DFT results

1. CH4 adsorbed on C-precovered Mo(321) with 5.4 C atoms per nm², simulation cell of 1.11 nm² in the surface plane: optB88-vdW//rev-vdW-DF2 (remark: the same calculation in rev-vdW-DF2 missed its lab check on clean surfaces; the surface itself rearranges; the layer rearranges into a lower form than its reference; the layer has a lower arrangement that the search missed; it binds differently on the clean surface) change in adsorption energy relative to the clean surface (positive = weaker binding) -0.20 eV
2. H2 adsorbed on H-precovered Ru(0001) with 7.9 H atoms per nm², simulation cell of 1.02 nm² in the surface plane: RPBE//rev-vdW-DF2 (remark: the same calculation in rev-vdW-DF2 missed its lab check on clean surfaces; it may split as it lands) change in adsorption energy relative to the clean surface (positive = weaker binding) 0.01 eV